Task: estimate the BEEF-vdW result for a thin (110)-oriented layer of Ca2Pd2In3 intermetallic (thickness ≈ 8 Å, indices referred to the ordered cell, Ba substituted for the outermost Ca).
Answer: electron work function 2.62 eV

Q: What does r2SCAN+rVV10 give for a 2D form of SnGeSeTe [Pm] (1 monolayer)?
A: The cleaving energy is 0.53 J m-2.

Task: estimate the DFT (r2SCAN) result for a Mo substitutional on vanadium (Mo_V) in niobium vanadium copper germanide (NbVCu2Ge4) [P4mm] (on 1 of 4 sublattice sites).
Answer: density of electronic states g(E) within roughly 0.4 eV on either side of the Fermi level 0.262 states/eV per atom

Task: estimate the hybrid DFT (HSE06) result for the (010) surface plane of barium cobalt tantalum oxide (BaCoTaO5) [C2/c] (t_film = 9.5 Å).
Answer: maximum spin magnetic moment on a single atom 3.196 Bohr magnetons